Task: estimate the r2SCAN result for Fe3Ni12Ru in P4/mmm.
Answer: field gradient Vzz (Ru) 0.48 ×10²¹ V/m², field gradient's asymmetry (Ru) 0.00, quadrupole coupling size (Ru) 5.33 MHz and highest NQR line (Ru) 1.60 MHz

Q: What does r2SCAN give for ZnFe₂Cr in Cmm2?
A: The field gradient Vzz (Cr) is -2.83 ×10²¹ V/m², the field gradient's asymmetry (Cr) is 0.80, the quadrupole coupling size (Cr) is 10.3 MHz, the highest NQR line (Cr) is 5.66 MHz, the field gradient Vzz (Zn) is -3.54 ×10²¹ V/m² and the field gradient's asymmetry (Zn) is 0.42.

Task: estimate the r2SCAN+rVV10 result for C₂₀H₁₃IO₂S in P1̄.
Answer: field gradient Vzz (S) -19.6 ×10²¹ V/m², field gradient's asymmetry (S) 0.17, quadrupole coupling size (S) 32.8 MHz, highest NQR line (S) 16.5 MHz, field gradient Vzz (I) 110 ×10²¹ V/m² and field gradient's asymmetry (I) 0.04

Q: What does r2SCAN give for τ-manganese aluminum in P4/mmm?
A: The field gradient Vzz (Mn) is 5.14 ×10²¹ V/m², the field gradient's asymmetry (Mn) is 0.00, the quadrupole coupling size (Mn) is 41.0 MHz, the highest NQR line (Mn) is 12.3 MHz, the field gradient Vzz (Al) is -0.79 ×10²¹ V/m² and the field gradient's asymmetry (Al) is 0.00.

Q: What does r2SCAN give for Ga₈Pd₄Ba in I4/mmm?
A: The field gradient Vzz (Ba) is 7.36 ×10²¹ V/m², the field gradient's asymmetry (Ba) is 0.00, the quadrupole coupling size (Ba) is 42.0 MHz, the highest NQR line (Ba) is 21.0 MHz, the field gradient Vzz (Pd) is -3.26 ×10²¹ V/m² and the field gradient's asymmetry (Pd) is 0.47.

Q: What does r2SCAN give for MnZr₂Ge₂ in C2/m?
A: The field gradient Vzz (Mn) is -2.98 ×10²¹ V/m², the field gradient's asymmetry (Mn) is 0.72, the quadrupole coupling size (Mn) is 23.7 MHz and the highest NQR line (Mn) is 6.58 MHz.

Task: estimate the r2SCAN result for In3Ga4Sn in Pmmn.
Answer: field gradient Vzz (Sn) 3.79 ×10²¹ V/m² and field gradient's asymmetry (Sn) 0.23

Task: estimate the r2SCAN result for PtPbSr₂O₆ in P2₁/c.
Answer: field gradient Vzz (Sr) -5.31 ×10²¹ V/m², field gradient's asymmetry (Sr) 0.25, quadrupole coupling size (Sr) 39.2 MHz, highest NQR line (Sr) 6.49 MHz, field gradient Vzz (Pb) -3.61 ×10²¹ V/m² and field gradient's asymmetry (Pb) 0.42

Task: estimate the r2SCAN result for Sn₂Pd₈Ti in C2/m.
Answer: field gradient Vzz (Ti) -1.83 ×10²¹ V/m², field gradient's asymmetry (Ti) 0.35, quadrupole coupling size (Ti) 10.9 MHz, highest NQR line (Ti) 2.31 MHz, field gradient Vzz (Sn) 9.59 ×10²¹ V/m² and field gradient's asymmetry (Sn) 0.81

Q: What does r2SCAN give for Ca3Pu2TaN6 in C2/m?
A: The field gradient Vzz (Ta) is -5.29 ×10²¹ V/m², the field gradient's asymmetry (Ta) is 0.13, the quadrupole coupling size (Ta) is 405 MHz and the highest NQR line (Ta) is 86.7 MHz.

Task: estimate the r2SCAN+rVV10 result for CdCs₂H₂Br₆ in C2/m.
Answer: field gradient Vzz (Cs) 2.77 ×10²¹ V/m², field gradient's asymmetry (Cs) 0.54, quadrupole coupling size (Cs) 0.230 MHz, highest NQR line (Cs) 0.048 MHz, field gradient Vzz (Cd) 13.3 ×10²¹ V/m² and field gradient's asymmetry (Cd) 0.04

Task: estimate the r2SCAN+U result for SnMn₄O₈ in C2/m.
Answer: field gradient Vzz (Sn) 9.87 ×10²¹ V/m² and field gradient's asymmetry (Sn) 0.70

Q: What does r2SCAN+U give for W₂AmFrO₈ in P1̄?
A: The field gradient Vzz (Fr) is 9.76 ×10²¹ V/m² and the field gradient's asymmetry (Fr) is 0.39.

Task: estimate the r2SCAN+rVV10 result for SrCaLa2Te4 in P2/m.
Answer: field gradient Vzz (Sr) 0.20 ×10²¹ V/m², field gradient's asymmetry (Sr) 0.51, quadrupole coupling size (Sr) 1.50 MHz, highest NQR line (Sr) 0.245 MHz, field gradient Vzz (Ca) 0.06 ×10²¹ V/m² and field gradient's asymmetry (Ca) 0.03

Task: estimate the r2SCAN result for CaIrPdSi2 in I-4m2.
Answer: field gradient Vzz (Ca) -1.23 ×10²¹ V/m², field gradient's asymmetry (Ca) 0.00, quadrupole coupling size (Ca) 1.21 MHz, highest NQR line (Ca) 0.260 MHz, field gradient Vzz (Pd) 1.81 ×10²¹ V/m² and field gradient's asymmetry (Pd) 0.00

Q: What does r2SCAN give for AlInSc₂C in P4/mmm?
A: The field gradient Vzz (Sc) is -7.90 ×10²¹ V/m², the field gradient's asymmetry (Sc) is 0.16, the quadrupole coupling size (Sc) is 42.0 MHz, the highest NQR line (Sc) is 8.98 MHz, the field gradient Vzz (In) is -4.33 ×10²¹ V/m² and the field gradient's asymmetry (In) is 0.00.